1. Al(CH3)3 adsorbed on Al-terminated RuAl(100) precovered with 1.2 (EtCp) per nm², lateral cell area: 1.61 nm²: RPBE//rev-vdW-DF2 (remark: the same calculation in rev-vdW-DF2 missed its lab check on clean surfaces; the search may have missed a lower arrangement of the layer) E_ads (negative if bound) -0.13 eV
2. water attack on cluster-modeled MoO3 (MoO2(OH)-OMoO2OH) with Mo-O bond rupture in aqueous solution, extra explicit H2O: 3, medium: pure water, reaction: hydrolysis: ωB97M-V/C-PCM//B3LYP-D4 (remark: this method missed its lab check; rough, as its top isn't a saddle; the metal has fewer neighbors than in many solids, so may react far more easily than its film; the metal may hold too few waters; ωB97M-V's barriers on metals are below measured ones; forms with a further bridge, which can be much lower, were left out) activation free energy at 25 °C (largest rise from the reactants or any earlier minimum) 34.2 kJ/mol, log10 of the Eyring rate constant per bond (s⁻¹) in pure water at 25 °C 6.8
3. dissociative electron attachment to gas-phase POF2 yielding POF⁻ + F: CCSD(T)//ωB97X-D3(BJ) (remark: not checked against measurements) 0 K thermochemical limit for the reaction 2.48 eV
4. gas-phase reaction SiMe3(NC4H8) + HF → SiMe2F(NC4H8) + CH4, NC4H8: pyrrolidino: transition-state theory on ωB97M-V//PBE0-D3(BJ) (remark: not checked against measurements; the barrier from the reactants' complex may be much higher) log10 of the pseudo-first-order rate constant in s⁻¹ at 100 Pa of co-reactant and 200 °C -11.9, log10 of the pseudo-first-order rate constant in s⁻¹ at 100 Pa of co-reactant and 300 °C -9.4, log10 of the pseudo-first-order rate constant in s⁻¹ at 100 Pa of co-reactant and 400 °C -7.7